Simulation summary

HSE06-D3(BJ)//r2SCAN+rVV10 predicts that the reaction O-H* + HfCpCl3 → O-HfCl3* + CpH (HfCpCl3 = trichloro(cyclopentadienyl)hafnium) on amorphous SiO2 surface with an OH density of 4.1 nm⁻² (supercell area of 1.45 nm²) (remark: r2SCAN+rVV10 missed its lab check on barriers; one patch of a glass that a learned potential made; the reference surface relaxed to a lower form; the slab has a lower form) has a transition-state energy (relative to the separated reactants) of 0.01 eV.
HISS predicts that O_i in low-density a-InGaZnO4 (ρ = 5.53 g/cm³) (peroxide site, bond lengths at q = 0: O(1)–Ga 1.91 Å, O(1)–Zn 2.02 Å, O(2)–Zn 1.90 Å, O(2)–In 2.20 Å) (remark: a learned potential made the glass; not checked against measurements, and a related check on crystals missed; a single hole may be bound too weakly; one site in one model; includes a lasting rearrangement of the glass; a lower form of another sort isn't counted) has an effective correlation energy U of -1.00 eV.